Simulation summary

According to HSE06, Al₂YN₃ (Cmcm, orthorhombic) has a calculated minimum direct band gap of 3.199 eV. According to LDA, Sn₃BaO₄ (Cm, monoclinic) has a calculated minimum direct band gap of 0.880 eV. At the LDA level, NiCo₂Ti (P4/mmm, tetragonal) ((100) biaxial strain, ε = +0.8%) shows a net magnetization of 0.4 μB/atom. At the PBEsol level, AlTa₆GeC₄ (P6̄m2, hexagonal) shows a formation energy of -0.6 eV atom⁻¹. According to PBE, AsNbO₄ (Pmn2₁, orthorhombic) has a formation energy of -2.0 eV atom⁻¹. At the r2SCAN level, AlTi₆SiC₄ (P6̄m2, hexagonal) ((0001) biaxial strain, ε = +1%) (remark: doubtful: the average over energy may be far from the value at the Fermi level itself, and can even change the other way) shows a DOS near EF (about ±0.4 eV) of 0.301 states/eV per atom. At the PBE level, a freestanding sheet of ordered As₂S₀.₅Se₂.₅ shows an E_vac − E_CBM of 4.6 eV. At the r2SCAN level, ScYLa₂O₆ (Amm2, orthorhombic) shows a calculated band gap of 3.8 eV.